crystal & space group & system & functional & remark & formation enthalpy [eV] \\
\hline
monoclinic TaNbMoSi6 & P2, monoclinic & neutral vacancy on the Si sublattice (V_Si) (next to 1 Mo, 1 Nb, 9 Si and 3 Ta), relative to the pure elements, supercell of 36 atoms & GGA-PBE & - & 2.03 \\
Ni3Ti-type HfPd3 & - & neutral vacancy on the Hf sublattice (V_Hf) (site 1 of 2), 32-site supercell, μ_Hf at the Hf-rich limit & r²SCAN & - & 4.64 \\
Sc3InN4 & Fmmm & neutral N vacancy (site 1 of 3), 32-atom cell, from the pure elements & GGA-PBE & - & 2.06 \\
orthorhombic ordered Ta0.5Nb0.5P & Imm2, orthorhombic & neutral vacancy on the P sublattice (V_P) (next to 4 Nb and 2 Ta), -2% equibiaxial strain parallel to (001) ({001} of the underlying tetragonal lattice), 36-atom simulation cell, pure elements as reservoirs & GGA-PBE & - & 3.91 \\
monoclinic ordered Hf0.6Zr0.4N & C2/m, monoclinic & neutral vacancy on the N sublattice (V_N) (next to 2 Hf and 4 Zr), relative to the pure elements, supercell of 30 atoms & vdW-DF-cx & doubtful: it includes the strain energy of another functional's geometry & 4.07 \\
ZrTi2SnTe8 & P2/m & neutral Te-on-Ti antisite, 24-atom cell, from the pure elements & PBE+D3(BJ) & - & 2.52 \\
rhombohedral ordered ZnS0.5Se0.5 & R3m, rhombohedral & neutral vacancy on the Zn sublattice (V_Zn) (next to 3 S and 1 Se), relative to the pure elements, supercell of 28 atoms & GGA-PBE & doubtful: it includes the strain energy of another functional's geometry & 3.41 \\
monoclinic W2Mo2S7Se & Pm, monoclinic & neutral S-on-Mo antisite (S_Mo) (next to 6 S), relative to the pure elements, supercell of 24 atoms & rev-vdW-DF2 & - & 5.78 \\
Mg5Zn2O7 & C2/m & neutral O vacancy (next to 4 Mg and 2 Zn), 56-atom cell, from the pure elements & vdW-DF-cx & doubtful: it includes the strain energy of another functional's geometry & 6.09 \\
orthorhombic WMo2ReS8 & Pmm2, orthorhombic & neutral W-on-Mo antisite (W_Mo) (site 2 of 2), relative to the pure elements, supercell of 24 atoms & PBE+D3(BJ) & doubtful: the cells may differ in a second way, such as a distortion that only some of them made, so their differences needn't come from the stated change & 0.03 \\
monoclinic Au3Ag & C2/m, monoclinic & neutral O interstitial (O_i), 36-site supercell, μ_Au at the Au-rich limit & r²SCAN & doubtful: it includes the strain energy of another functional's geometry & 1.72 \\
tetragonal Ba2ZrSnO6 & P4/mmm, tetragonal & neutral vacancy on the Sn sublattice (V_Sn), relative to the pure elements, supercell of 40 atoms & PET-OMat-S (machine-learned potential) & - & 10.66 \\
CuZn2InSe4 & I-42m & neutral Zn vacancy, 32-atom cell, from the pure elements & r²SCAN & - & 2.56 \\
monoclinic YGaSc4N6 & P2/m, monoclinic & neutral Y-on-Sc antisite (Y_Sc) (site 1 of 2), relative to the pure elements, supercell of 24 atoms & DFT-LDA & doubtful: it includes the strain energy of another functional's geometry & 0.31 \\
tetragonal PbSbO2Br & I4mm, tetragonal & neutral vacancy on the Sb sublattice (V_Sb), relative to the pure elements, supercell of 25 atoms & GGA-PBE & - & 3.93 \\
monoclinic InGaAlP3 & Cm, monoclinic & neutral vacancy on the P sublattice (V_P) (next to 1 Al, 1 Ga and 2 In), 36-atom supercell, +1.6% in-plane biaxial strain, (100)-oriented in the ordered crystal's frame, pure-element reservoirs & SevenNet-0+D3(BJ) (machine-learned potential) & - & 2.41 \\